Simulation summary

formula	system	method	remark	electron barrier (interface that the polarization points away from) [eV]	electron barrier (interface that the polarization points toward) [eV]	hole barrier (interface that the polarization points away from) [eV]	hole barrier (interface that the polarization points toward) [eV]
a shorted capacitor of wurtzite Al0.86Sc0.14N (0001) between N-ended VN(111) electrodes	8 cation planes thick, ordered alloy with zigzag chains of the rarer cation, rock-salt VN strained to fit the film, abrupt single-domain model	HSE06 band edges on the r²SCAN+rVV10 line-up	this method missed its lab check; an electrode reconstructed	3.07	3.25	1.76	1.59
MFM capacitor at 0 V (ferroelectric: tetragonal P4mm PbTiO₃ (001), both electrodes: Fe (001))	17-cation-layer film, PbO termination, bcc-Fe strained to the film lattice, abrupt monodomain model	RPBE on r²SCAN+rVV10 geometries	the same calculation in HSE06 missed its lab check; carriers spilled into the film in r2SCAN+rVV10, so barriers and fields reflect a pinned band edge, not the interface; electrons in the film probably pin an interface's barrier	0.60	-0.07	1.15	1.82
parallel-plate capacitor of wurtzite-type Al₀.₈₆Sc₀.₁₄N(0001) with both Rh(111) plates grounded	8-cation-layer monodomain film, zigzag-chain ordering of the minority cation, abrupt interfaces, face-centered cubic rhodium strained to match	PBEsol on r²SCAN+rVV10 geometries	the same calculation in HSE06 missed its lab check	1.91	2.01	1.46	1.36
wurtzite-phase Al₀.₆₇Sc₀.₃₃N (0001) layer between two grounded Ti-terminated TiN (111) contacts	8-cation-plane film with zigzag chains of the minority cation, rock-salt TiN strained to the film lattice, abrupt single-domain model, top interface with W substituted for the electrode's first-plane metal, P directed toward it	RPBE on r²SCAN+rVV10 geometries	the same calculation in HSE06 missed its lab check; the electrode is strained by up to 5.6%; an electrode reconstructed	0.59	1.30	2.42	1.72